Calculated properties

[G0W0 from r2SCAN, before the exciton] triclinic Ba3P2Se4O4 (P-1): computed band gap by G0W0, before the exciton = 3.08 eV
[G0W0 from r2SCAN, before the exciton] Sc2SeS2 (Fddd): computed band gap by G0W0, before the exciton = 2.06 eV
[G0W0 from r2SCAN, before the exciton] triclinic SnHf3O8 (P1): computed band gap by G0W0, before the exciton = 5.80 eV
[G0W0 from r2SCAN, before the exciton] AgInS2 (Pna21): computed band gap by G0W0, before the exciton = 1.66 eV